DFT results

a free-standing (100) film of 6 cation layers cut from polar orthorhombic (Pca21) HfO2, polar axis c, 1×2 cell, bare, doped with 2 N for O and 1 O vacancy per 51 Å² cell, dopants in the second cation layer by LDA on r2SCAN+rVV10 geometries (remark: not checked against measurements) → solution energy with NH3 consumed and H2O released 2.957 eV per N, dopant-induced shift in the vacuum-level step ΔE_vac (dopant side minus far side) 0.21 eV
Pca2_1 Hf0.5Zr0.5O2 (100) slab in vacuum (6 cation layers), polar axis c, Hf and Zr in alternate planes, 1×2 cell, bare, doped with 2 N for O and 1 O vacancy per 51 Å² cell, dopants in the outermost cation layer at the face with the lower vacuum level before doping by r2SCAN on r2SCAN+rVV10 geometries (remark: not checked against measurements; the doped film is only metastable) → solution energy with NH3 consumed and H2O released 2.883 eV per N, Δ(ΔE_vac) on doping (higher minus lower vacuum-level face of the undoped film) -0.13 eV